Q: What does PET-OMAD-S+D3(BJ) (machine-learned potential) give for Al2BAs3 in I-4m2 (-1.5% (001) biaxial strain)?
A: The mean lattice thermal conductivity at 300 K is 38.92 W/(m K), the lattice thermal conductivity across the c axis at 300 K is 46.37 W/(m K) and the mean lattice thermal conductivity at 300 K with a single isotope of each element is 39.34 W/(m K).